Computed values

Crystal; Symmetry; Case; Functional; Remark; Result
Sc2Pd8Te; P4/mmm; -; r2SCAN+SOC; -; electronic density of states near the Fermi level (within about 0.4 eV) 0.295 states/eV per atom
Pd3SbO8; R-3m; -; DFT (r2SCAN); -; "lattice parameter a 6.105 Å; lattice parameter c 15.14 Å"
NaRhSe2; R-3m; -; DFT (PBEsol); -; "reciprocal of the direction-averaged inverse hole effective mass 1.495 mₑ; polycrystalline shear modulus in the Voigt-Reuss-Hill approximation 28.12 GPa; VRH-averaged elastic modulus E 72.68 GPa; C11 130.8 GPa; C12 45.29 GPa"
Cr8Rh; I4/mmm; -; r2SCAN+rVV10; doubtful: a missing or small moment may come from starting with too little spin, or none; formation enthalpy 0.28 eV per atom
YNi2SiP; I4mm; -; MACE-MPA-0 (machine-learned potential); -; "C44 84.20 GPa; Poisson's ratio (Voigt–Reuss–Hill average) 0.266; aggregate compressional wave velocity VP 6.129 km s⁻¹; polycrystalline shear wave velocity 3.461 km s⁻¹; Debye temperature from elastic wave velocities 468.4 K"
(100)-oriented In4AlN5 surface; I-4m2; film 6.9 angstroms in thickness; HSE12; doubtful: the cells may differ in a second way, such as a distortion that only some of them made, so their differences needn't come from the stated change; calculated minimum vertical band gap 1.747 eV
(101)-oriented Hf3Ru2Pd surface; P4/mmm; film 12.1 angstroms in thickness; HISS; doubtful: it includes the strain energy of another functional's geometry; surface energy γ 2.45 J m⁻²
Rb4Li4SeSTe2; I4mm; -; DFT (LDA); -; calculated band-gap energy 2.10 eV
HfZr2Rh2NiAl3; Amm2; (010) surface, 12.1 Å film; DFT (PBEsol); -; electronic density of states near the Fermi level (within about 0.2 eV) 0.768 states/eV per atom
(110)-oriented LaYAl2 surface; P4/mmm; film 10.3 angstroms in thickness; DFT (LDA); -; work function φ 3.23 eV
hexagonal zirconium(II) oxide; P-62m; point defect P_O, on 1 of 18 sublattice sites; MACE-MPA-0 (machine-learned potential); -; ΔE_sub 2.53 eV
La3Pt9ZnB2; P-3m1; -; DFT (LDA); -; electronic density of states near the Fermi level (within about 0.4 eV) 0.244 states/eV per atom